Calculated properties

## monoclinic hafnium oxide, Al at the Hf position complexed with F at the O position (Al$_{Hf}$–F$_{O}$), charge +1, spin 1/2, on the O site with 3 Hf at a mean 2.08 Å, about C1 symmetry, nucleus: O with 3 Hf at 2.05 to 2.15 Å, 2.67 Å from the atom with the most spin
DD-PBE0 on HSE06 geometries results
remark: a lower, rearranged state exists; the sign means little, as η is near 1
nuclear quadrupole coupling constant of ¹⁷O: 0.62 MHz

## low quartz (silica), F at the O position complexed with Ge at the Si position (F$_{O}$–Ge$_{Si}$), charge 0, spin 1/2, about C1 symmetry, nucleus: O with 1 Si at 1.62 Å and 1 Ge at 1.76 Å, 1.76 Å from the atom with the most spin, mean of 2 alike
r²SCAN on HSE06 geometries results
nuclear quadrupole coupling constant of ¹⁷O: -5.34 MHz
∫(ρ↑ − ρ↓) dV over the atom's Voronoi cell: 0.110 electrons

## HfSiO4 in I41/amd, vacancy of Si, charge -2, spin 1, about C2 symmetry, nucleus: O with 1 Si at 1.62 Å and 2 Hf at 2.25 to 2.27 Å, 2.22 Å from the atom with the most spin, mean of 2 alike
r²SCAN on HSE06 geometries results
remark: this charge is never the stable one
nuclear quadrupole coupling constant of ¹⁷O: -3.84 MHz
∫(ρ↑ − ρ↓) dV over the atom's Voronoi cell: 0.088 electrons

## corundum (alumina), C at the Al position complexed with an Al vacancy (C$_{Al}$–V$_{Al}$), charge +1, spin 3/2, about C1 symmetry, nucleus: O with 4 Al at 1.85 to 2.07 Å, 2.44 Å from the atom with the most spin
PBEsol on HSE06 geometries results
remark: a state with opposed spins is lower; the ground state is unsure; the sign means little, as η is near 1
nuclear quadrupole coupling constant of ¹⁷O: 0.89 MHz

## cubic indium oxide, In vacancy complexed with an interstitial H atom (V$_{In}$–H$_{i}$), charge -1, spin 1/2, on the In site with 6 O at a mean 2.19 Å, about C1 symmetry, nucleus: O with 3 In at 2.18 to 2.29 Å, with the most spin
r²SCAN on HSE06 geometries results
remark: this charge is never the stable one
nuclear quadrupole coupling constant of ¹⁷O: -11.5 MHz
∫(ρ↑ − ρ↓) dV over the atom's Voronoi cell: 0.801 electrons

## m-zirconia, C at the O position complexed with an O vacancy (C$_{O}$–V$_{O}$), charge +1, spin 1/2, on the O site with 4 Zr at a mean 2.21 Å and the O site with 3 Zr at a mean 2.09 Å, about C1 symmetry, nucleus: O with 4 Zr at 2.16 to 2.27 Å, 2.62 Å from the atom with the most spin
PBEsol on HSE06 geometries results
remark: this charge is never the stable one; the sign means little, as η is near 1
nuclear quadrupole coupling constant of ¹⁷O: 0.93 MHz

## β-gallium oxide, Si at the Ga position complexed with a Ga vacancy (Si$_{Ga}$–V$_{Ga}$), charge -1, spin 1/2, on the Ga site with 4 O at a mean 1.84 Å and the Ga site with 4 O at a mean 1.84 Å, about Cs symmetry, nucleus: O with 3 Ga at 2.01 to 2.07 Å, with the most spin
r²SCAN on HSE06 geometries results
remark: this charge is never the stable one
nuclear quadrupole coupling constant of ¹⁷O: -12.3 MHz
∫(ρ↑ − ρ↓) dV over the atom's Voronoi cell: 0.779 electrons

## HfZrO4 in Pc, vacancy of Zr, polar orthorhombic phase, Hf and Zr in alternate (001) planes, charge -1, spin 1/2, about C1 symmetry, nucleus: O with 1 O at 1.32 Å, 1 Zr at 2.29 Å and 1 Hf at 2.38 Å, 1.32 Å from the atom with the most spin
r²SCAN on HSE06 geometries results
remark: the state is in doubt
nuclear quadrupole coupling constant of ¹⁷O: -14.3 MHz
∫(ρ↑ − ρ↓) dV over the atom's Voronoi cell: 0.338 electrons